- m-hafnium dioxide, Co substituting for Hf, charge -1, spin 2, about C1 symmetry, nucleus: O with 3 Hf at 2.12 to 2.22 Å and 1 Co at 2.17 Å, 2.17 Å from the atom with the most spin: r2SCAN on HSE06 geometries CQ(¹⁷O) -1.44 MHz, spin-up minus spin-down electron count in the atom's Voronoi cell 0.098 electrons
- the reaction CHCHC* → CHC* + CH* on Si-terminated tetragonal MoSi2(112): optB88-vdW//rev-vdW-DF2 (remark: not checked against measurements; the surface itself rearranges) reaction energy for separately adsorbed reactants and products 0.08 eV
- gas-phase dissociation MgMe⁻ → Mg + CH3⁻: ωB97M-V//ωB97X-D3(BJ) (remark: not checked against measurements) dissociation energy at 0 K 1.74 eV
- added nitrogen atom in amorphous TaN, in one cell, at the most stable site, with nearby atoms Ta 2.14, Ta 2.18, Ta 2.18, Ta 2.21, Ta 2.22, Ta 2.39 Å away, without zero-point energy: RPBE on rescaled r2SCAN geometries (remark: not checked against measurements; a learned potential made the glass) ΔE_sol per atom from N2(g) at the lowest-energy site -1.16 eV
- ruthenium (0001) surface with an ordered (2×2) oxygen adlayer in hcp hollows at 1/4 monolayer coverage, reaction Ru(EtCp)2 → C14H17Ru* + H* (by C-H scission, with the H going to the surface's O; Ru(EtCp)2 = bis(ethylcyclopentadienyl)ruthenium), at a gas pressure of 10 Pa, in a 1.01 nm² simulation cell: transition-state theory on r2SCAN+rVV10 (remark: this method missed its lab check on sticking probabilities; a higher saddle may lie on the way; crowded by its periodic images; the saddle covers only part of the step; with estimated vibrations) log10 of the forward prefactor in s⁻¹ at 250 °C, with the adsorbed state as the initial state 13.1, log10 of the first-order rate constant for reaction of the adsorbed species, in s⁻¹, at 250 °C 7.6
- Heusler Ni2TiGa (Fm-3m), r2SCAN structure: LAK + Boltzmann transport with a constant mean free path (remark: the same calculation in r2SCAN missed its lab check; the lattice has imaginary phonons at 295 K in one or more functionals; the mean Hall coefficient's sign depends on the scattering that is assumed) ordinary Hall coefficient for ωcτ ≪ 1 at 295 K (RH < 0 for electrons) -0.143 ×10⁻¹⁰ m³/C
- ferroelectric lithium metatantalate (R3c, No. 161), W substituting for Ta: DFT-r2SCAN nearest-neighbor W-O distance (charge state 0) 1.85 Å, W displacement from the ideal lattice site, charge state 0 0.05 Å, nearest-neighbor W-O distance (charge state -1) 1.95 Å, W displacement from the ideal lattice site, charge state -1 0.06 Å, nearest-neighbor W-O distance (charge state -2) 2.01 Å, W displacement from the ideal lattice site, charge state -2 0.08 Å
- acid–base equilibrium [Pd(C3H4N2)(H2O)3]²⁺ ⇌ H⁺ + [Pd(C3H4N2)(OH)(H2O)2]⁺ in aqueous medium, ligand, in any protonation state: imidazole: ωB97M-V/SMD//B3LYP-D4 with 12 explicit outer waters plus a DLPNO-CCSD(T) correction found without them (remark: the same calculation in ωB97M-V/SMD missed its lab check; the method's mean absolute error on like measurements is 1.9 log units; a structure keeps a stray imaginary mode) pK_a at 25 °C 3.3
- reaction 1/2 [IrCl3]2(g) + 1/2 Si2H6(g) → IrSi(s) + 3 HCl(g): r2SCAN+rVV10//rev-vdW-DF2 (remark: this method missed its lab check, putting depositions too far uphill) electronic energy of reaction -3.70 eV, Gibbs free energy of reaction at 200 °C and 1 bar partial pressure of each gas -4.90 eV, Gibbs free energy of reaction at 300 °C and 1 bar partial pressure of each gas -5.14 eV, Gibbs free energy of reaction at 400 °C and 1 bar partial pressure of each gas -5.37 eV
- wurtzite GaN doped with 33.3% Sc on the cation sites, (0001) film, εxx = εyy = -1%, single SQS cell (Ga32Sc16N48), single ferroelectric domain: DFT (LDA) (remark: not checked against measurements) stiffness tensor element c11 296 GPa, stiffness tensor element c12 155 GPa, stiffness tensor element c13 135 GPa, stiffness tensor element c33 258 GPa, stiffness tensor element c44 70 GPa
- the reaction CHOH* → HCO* + H* on Al/Rh-terminated RhAl(110): harmonic transition-state theory on r2SCAN+rVV10//rev-vdW-DF2 (remark: the same calculation in rev-vdW-DF2 missed its lab check on barriers) log10 of the forward rate constant in s⁻¹ at 200 °C 10.5, log10 of the forward rate constant in s⁻¹ at 300 °C 10.9, log10 of the forward rate constant in s⁻¹ at 400 °C 11.2, common logarithm of the rate constant of the back reaction in s⁻¹ per site, at 300 °C and unit coverages 2.9
- diamond cubic elemental silicon, Ag substitutional, charge -2, spin 1/2, about C1 symmetry, nucleus: Si with 3 Si at 2.31 to 2.36 Å and 1 Ag at 2.40 Å, 3.79 Å from the atom with the most spin: DD-PBE0 on HSE06 geometries (remark: the isotropic part lacks core polarization) isotropic part of the ²⁹Si hyperfine tensor -85.1 MHz, ²⁹Si dipolar hyperfine coupling T (A∥ = a_iso + 2T) -15.4 MHz
- the gas-phase reaction AsMe2I → AsMe2 + I: a collision-limit estimate on ωB97M-V//PBE0-D3(BJ) (remark: not checked against measurements) upper limit of log10 k∞ (k∞ in s⁻¹) at 200 °C -6.6, upper limit of log10 k∞ (k∞ in s⁻¹) at 300 °C -2.6, upper limit of log10 k∞ (k∞ in s⁻¹) at 400 °C 0.1
- pseudomorphic Ir on 1L-WS2, coverage of 1 monolayer: r2SCAN+rVV10 work function Φ 4.61 eV, shortest interfacial bond length to substrate S 2.13 Å, Bader charge q per atom, first atomic layer -0.02 e, abs(ms) per atom in the topmost layer, Hirshfeld partitioning 0.44 μB, top-layer εd relative to EF -1.52 eV
- zinc-blende AlP (F-43m), Zn on Al's site: DFT-HSE06 (remark: may be too deep; not checked against measurements) (0/−) charge transition level above the VBM 0.42 eV, (0/−) charge transition level below the CBM 1.86 eV
- amorphous multicomponent oxide with In, Ga and Zn cations in a mole ratio of 4:1:1, O atom (bonded to 4 In; to 3 In without the defect; 2.47 Å from the defect) at an O vacancy holding two H (charge 0; as two H on metals; the missing O was bonded to 4 In; nearest metals In at 2.2 Å, In at 2.2 Å, In at 2.2 Å, In at 2.3 Å and In at 3.7 Å): DFT-r2SCAN (remark: such values missed their lab check; a learned potential made the glass; includes a lasting rearrangement of the glass) ¹⁷O quadrupolar coupling constant C_Q 2.67 MHz, quadrupolar asymmetry 0.56
- AlMe2Cl adsorbed on bare wurtzite ZnO(10-10), coverage 0.75 per nm², reacted: split into AlCH3Cl (on O and Zn) and CH3 (on Zn), 1 Al-C bond opened: HSE06-D3//r2SCAN+rVV10 (remark: not checked against measurements; counts from the monomer, though the vapour can be largely dimers; other products may be lower) reactive chemisorption energy, gas-phase reference (negative = exothermic) -3.25 eV
- amorphous In2O3, O atom (bonded to 4 In at 2.03 to 2.31 Å), defect-free, quenched sample 2: DFT-r2SCAN (remark: such values missed their lab check; a learned potential made the glass) ¹⁷O quadrupolar coupling constant C_Q 2.00 MHz, quadrupolar asymmetry 0.70
- low-density amorphous InGaZnO4 (5.24 g/cm³), O atom (bonded to 1 In, 2 Ga and 1 Zn; 3.07 Å from the defect) at interstitial H (charge -1; as a hydroxyl; nearest metals Zn at 2.5 Å, In at 2.7 Å, In at 2.9 Å, Zn at 3.0 Å and In at 3.4 Å): HSE06 on r2SCAN geometries (remark: such values missed their lab check; a learned potential made the glass; the structure isn't a minimum in HSE06; it may ionize in a larger cell; metals trap two of the electrons, and in HSE06 such forms are almost never as stable as charge +1; the sign means little, as η is near 1) ¹⁷O quadrupolar coupling constant C_Q -3.01 MHz
- YSi (Cmcm), Y on Si's site: RPBE + dilute-defect thermodynamics with r2SCAN vibrations (remark: not checked against measurements) log10 of the equilibrium defect site fraction (per lattice site) at 400 °C, on-stoichiometry -31.6, log₁₀ of the thermal-equilibrium defect concentration per lattice site at 400 °C for an 0.2 at.% Si excess -45.8, log₁₀ of the thermal-equilibrium defect concentration per lattice site at 400 °C for an 0.2 at.% Y excess -8.9
- H⁻ production by DEA to gas-phase As(O)H with AsO as the neutral fragment: ωB97M-V//ωB97X-D3(BJ) (remark: not checked against measurements) thermochemical threshold at 0 K 1.72 eV
- GaN in the flat-layer P6_3/mmc-type hexagonal structure (planarity imposed), cation sites 6.25% occupied by Ge and 2.08% vacant for charge neutrality, relaxed lattice parameters and positions (zero stress), one Ga44Ge3N48 SQS, no configurational averaging: r2SCAN+rVV10 (remark: not checked against measurements) relative energy with respect to the wurtzite phase 451.7 meV per formula unit
- low-density amorphous SiO2, one Ne atom: PBE0-D3(BJ) on r2SCAN+rVV10 geometries (remark: not checked against measurements; the glass is a bond-switching model; in some cells the barrier is only a lower bound for its path, or a lower path may be missing, or the top is approximate, as no saddle converged) 5-cell median of the bottleneck energy on the easiest permeation path through the glass, relative to the permeant in vacuum -0.05 eV, median migration energy Em of 5 model cells (deepest site to the peak of the lowest-barrier path across the glass) 0.02 eV
- Mo((CH3)3CN)2(N(CH3)2)2/purge/CH3CH2OH/purge sequence for thermal ALD of Mo on Mo(110), doses: 10 Pa for 2 s then 100 Pa for 10 s, with 5 s purges: a mean-field microkinetic model on rev-vdW-DF2 (worse than guessing on published processes) (remark: this model missed its lab check; the model has no sink for the precursor's carbon, so any that stays limits growth; saturation is unsure, as dense layers rebuild the surface; no growth of Mo, with solid C favoured; that may be false, as this functional puts deposition too far uphill; not yet steady) net Mo GPC at 100 °C 0.00 atoms/nm²